{"formula": "an extra Ru atom in silicon-rich hydrogenated amorphous silicon nitride (SiN:H) with 13% H", "case": "charge 0, mean over cells' lowest sites", "xc": "DD-PBE0 on r2SCAN geometries", "remark": "not checked against measurements; the glass is a bond-switching model", "solution energy (against a free Ru atom) [eV]": -5.12}
{"formula": "3C-SiC", "sg": "F-43m", "case": "Sn on Si's site, neutral", "xc": "PBEsol", "remark": "from a small supercell, whose images affect the defect strongly", "distance from Sn to C (the 4 nearest C) [Å]": 2.08, "stretching force constant between Sn and C (the 4 nearest C) [eV/Å²]": 12.2}
{"formula": "Mo", "sg": "Im-3m, no. 229", "case": "isolated [100] nanowire with a diameter of 1.69 nm, made, 45 atoms per unit cell, T = 300 K, transport along the wire axis", "xc": "r2SCAN", "remark": "not checked against measurements", "ballistic conductance [G₀]": 30.9, "ballistic conductance per cross-sectional area [×10¹⁵ S/m²]": 1.07, "ratio to the bulk's ballistic conductance per area": 0.867, "ratio to the bulk's conductivity (at the same constant relaxation time)": 0.487}
{"formula": "gaseous InF(NH2)2⁻", "case": "doublet, anion of: diamidofluoroindium", "xc": "ωB97X-D3(BJ)", "In-F distance [Å]": 2.065, "In-N distance (center to ligand) [Å]": 2.130, "smallest F-In-N angle [degrees]": 101, "largest F-In-N angle [degrees]": 108, "N-In-N angle [degrees]": 108}
{"formula": "O vacancy near the interface of amorphous HfO2 on single-layer WS2", "case": "at a depth of 6.1 Å in amorphous HfO2 from interface 1, 3-fold coordinated by Hf", "xc": "HISS", "remark": "one site in one model; includes a wider rearrangement of the stack; not converged with the cell's size; a lower structure may be missing; the same calculation in HSE06 missed its lab check", "effective correlation energy U (charge +1) [eV]": 0.01}
{"formula": "S at the asymmetric 61.9° grain boundary (1 -5 5)/(-7 -1 1) (Σ17) in fluorite CoSi2", "case": "lowest-energy configuration from the search, coverage 3.96 nm⁻²", "xc": "r2SCAN + Landauer transport", "remark": "this method missed its lab check on pure metals' clean boundaries; the solute changed the boundary's structure; may not be converged", "specific resistance added to the clean boundary's [fΩ m²]": -0.17, "specific resistance [fΩ m²]": 2.80, "mean electron reflection probability (incident from the (1 -5 5) grain) [%]": 69.2, "mean electron reflection probability (incident from the (-7 -1 1) grain) [%]": 68.8, "Landauer conductance per area [×10¹⁵ S/m²]": 0.2469}
{"formula": "cassiterite (SnO2)", "case": "Fe_Sn, charge -1, spin 5/2, about D2h symmetry, nucleus: Sn with 6 O at 2.03 to 2.08 Å, 3.69 Å from the atom with the most spin, mean of 8 alike", "xc": "HSE06", "remark": "the isotropic part lacks core polarization", "isotropic ¹¹⁹Sn hyperfine coupling a [MHz]": -11.3, "axial ¹¹⁹Sn hyperfine coupling b (A∥ = a + 2b) [MHz]": -1.20}
{"formula": "antipolar orthorhombic (Pbca) HfO2 with Ca on 9.38% of the cation sites and compensating vacancies on 4.69% of the O sites", "case": "stress-free, one quasi-random Hf29Ca3O61 cell", "xc": "r2SCAN+rVV10", "effective coordination number of Ca": 6.4, "mean bond length of Ca [Å]": 2.334, "effective coordination number of Hf": 6.5, "mean bond length of Hf [Å]": 2.122, "effective coordination number of O": 3.4, "mean bond length of O [Å]": 2.133}